Compound & Space group & Theory & Remark & Result \\
\hline
Lu$_{2}$BiSbO$_{6}$ & R3 & GAM & - & hole conductivity effective mass (directional harmonic mean) 2.566 m₀ \\
Cu$_{2}$HgTiSSe$_{3}$ & Cm & DFT-LDA & doubtful: the gap is so narrow that the bands may be crossed or inverted & calculated band gap 0.1 eV \\
Cd$_{3}$FeCu$_{2}$O$_{6}$ & C2/m & DFT (PBEsol) & - & magnetic moment per atom 0.3 μB/atom \\
ZrNbAs & I4/mmm & TM & - & DOS within ~0.2 eV of E$_{F}$ 0.537 states/eV per atom \\